Computed values

C in Fd3̄m, substitutional Cr / HSE06 (remark: this charge state isn't settled) / d_min(Cr–C), q = 0 1.77 Å / chromium displacement from the lattice site in the 0 charge state 0.03 Å / d_min(Cr–C), q = -1 1.77 Å / chromium displacement from the lattice site in the -1 charge state 0.02 Å